First-principles data

orthorhombic CoGa₂Al₆ (Immm) by MACE-MPA-0 (machine-learned potential) (remark: without LO-TO splitting) => top optical phonon 304 cm-1
Pd5Ag4Zn (P4/mmm) by GGA-PBEsol (remark: without LO-TO splitting) => top optical phonon 230 cm-1
monoclinic SrRuPb₂O₆ (P2₁/c) by GGA-PBEsol (remark: without LO-TO splitting) => top optical phonon 642 cm-1
hexagonal HfIrIn (P6̄2m) by GGA-PBEsol (remark: without LO-TO splitting) => top optical phonon 210 cm-1
orthorhombic FeCoNi (Pnma) by GGA-PBEsol (remark: without LO-TO splitting) => top optical phonon 295 cm-1
monoclinic Zr₅NbC₅ (C2/m) by GGA-PBEsol (remark: without LO-TO splitting) => top optical phonon 609 cm-1
orthorhombic Nb₃W₃Mo₂ (Immm) by PET-OMat-S (machine-learned potential) (remark: without LO-TO splitting) => top optical phonon 266 cm-1
rhombohedral Fe₅Pt (R3̄m) by MACE-MPA-0 (machine-learned potential) (remark: not the ground state; doubtful: it relaxed to a cell whose proportions differ from the given one's by over 8%; without LO-TO splitting) => top optical phonon 237 cm-1
Ba2GeO2S2 (P21/m) by MACE-MPA-0+D3(BJ) (machine-learned potential) (remark: without LO-TO splitting) => top optical phonon 667 cm-1
cubic Ra₂PbTeO₆ (Fm3̄m) by GGA-PBEsol (remark: without LO-TO splitting) => top optical phonon 643 cm-1
tetragonal Y₂NiIn (P4/mmm) by MACE-MPA-0 (machine-learned potential) (remark: without LO-TO splitting) => top optical phonon 145 cm-1
Nb2MoSe6 (C2/m) by rVV10 (remark: without LO-TO splitting) => top optical phonon 305 cm-1